Computed values

r2SCAN meta-GGA gives a (411) slab of Pd8Te (space group #139) a surface energy γ of 1.36 J m⁻².